{"formula": "La3PdAg", "sg": "P-1, No. 2", "xc": "r2SCAN meta-GGA", "45 component of the elastic stiffness tensor in Voigt notation [GPa]": -0.6, "46 component of the elastic stiffness tensor in Voigt notation [GPa]": 0.0, "56 component of the elastic stiffness tensor in Voigt notation [GPa]": 2.7}
{"formula": "Cu3(AsO4)2", "sg": "P-1, No. 2", "xc": "r2SCAN meta-GGA", "11 component of the elastic stiffness tensor in Voigt notation [GPa]": 159, "12 component of the elastic stiffness tensor in Voigt notation [GPa]": 54.6, "13 component of the elastic stiffness tensor in Voigt notation [GPa]": 70.3, "22 component of the elastic stiffness tensor in Voigt notation [GPa]": 106, "23 component of the elastic stiffness tensor in Voigt notation [GPa]": 49.9, "33 component of the elastic stiffness tensor in Voigt notation [GPa]": 162}
{"formula": "La2PdPt", "sg": "P2_1/m, No. 11", "xc": "r2SCAN meta-GGA", "11 component of the elastic stiffness tensor in Voigt notation [GPa]": 96.7, "12 component of the elastic stiffness tensor in Voigt notation [GPa]": 75.1, "13 component of the elastic stiffness tensor in Voigt notation [GPa]": 63.5, "22 component of the elastic stiffness tensor in Voigt notation [GPa]": 103, "23 component of the elastic stiffness tensor in Voigt notation [GPa]": 67.9, "33 component of the elastic stiffness tensor in Voigt notation [GPa]": 103}
{"formula": "Mg2SnVO6", "sg": "P1", "xc": "r2SCAN+U", "45 component of the elastic stiffness tensor in Voigt notation [GPa]": 4.9, "46 component of the elastic stiffness tensor in Voigt notation [GPa]": -2.0, "56 component of the elastic stiffness tensor in Voigt notation [GPa]": 6.2}
{"formula": "Ni2SnBi", "sg": "Pmmn", "xc": "r2SCAN meta-GGA", "44 component of the elastic stiffness tensor in Voigt notation [GPa]": 66.4, "55 component of the elastic stiffness tensor in Voigt notation [GPa]": 40.6, "66 component of the elastic stiffness tensor in Voigt notation [GPa]": 70.1}
{"formula": "Y3Al11", "sg": "Immm", "xc": "r2SCAN meta-GGA", "44 component of the elastic stiffness tensor in Voigt notation [GPa]": 40.5, "55 component of the elastic stiffness tensor in Voigt notation [GPa]": 55.3, "66 component of the elastic stiffness tensor in Voigt notation [GPa]": 54.3}
{"formula": "AuSc6Se5", "sg": "C2/m, No. 12", "xc": "r2SCAN meta-GGA", "46 component of the elastic stiffness tensor in Voigt notation [GPa]": 17.8}
{"formula": "Nb2VAu2", "sg": "I4/mmm, No. 139", "xc": "r2SCAN meta-GGA", "11 component of the elastic stiffness tensor in Voigt notation [GPa]": 245, "12 component of the elastic stiffness tensor in Voigt notation [GPa]": 164, "13 component of the elastic stiffness tensor in Voigt notation [GPa]": 160, "33 component of the elastic stiffness tensor in Voigt notation [GPa]": 242, "44 component of the elastic stiffness tensor in Voigt notation [GPa]": 27.5, "66 component of the elastic stiffness tensor in Voigt notation [GPa]": 86.5}
{"formula": "Ag3In(AsO4)2", "sg": "C2/m, No. 12", "xc": "r2SCAN meta-GGA", "44 component of the elastic stiffness tensor in Voigt notation [GPa]": 13.8, "55 component of the elastic stiffness tensor in Voigt notation [GPa]": 18.1, "66 component of the elastic stiffness tensor in Voigt notation [GPa]": 15.5, "15 component of the elastic stiffness tensor in Voigt notation [GPa]": 10.1, "25 component of the elastic stiffness tensor in Voigt notation [GPa]": 8.5, "35 component of the elastic stiffness tensor in Voigt notation [GPa]": 2.2}
{"formula": "Rh5Al2Si", "sg": "Pbam, No. 55", "xc": "r2SCAN meta-GGA", "44 component of the elastic stiffness tensor in Voigt notation [GPa]": 123, "55 component of the elastic stiffness tensor in Voigt notation [GPa]": 130, "66 component of the elastic stiffness tensor in Voigt notation [GPa]": 98.0}
{"formula": "Fe2HfSnO6", "sg": "P1", "xc": "r2SCAN+U", "45 component of the elastic stiffness tensor in Voigt notation [GPa]": 2.5, "46 component of the elastic stiffness tensor in Voigt notation [GPa]": -1.8, "56 component of the elastic stiffness tensor in Voigt notation [GPa]": -3.7}
{"formula": "ScMn2Ge2", "sg": "I4/mmm", "xc": "r2SCAN meta-GGA", "11 component of the elastic stiffness tensor in Voigt notation [GPa]": 114, "12 component of the elastic stiffness tensor in Voigt notation [GPa]": 56.2, "13 component of the elastic stiffness tensor in Voigt notation [GPa]": 51.7, "33 component of the elastic stiffness tensor in Voigt notation [GPa]": 190, "44 component of the elastic stiffness tensor in Voigt notation [GPa]": 49.5, "66 component of the elastic stiffness tensor in Voigt notation [GPa]": 54.8}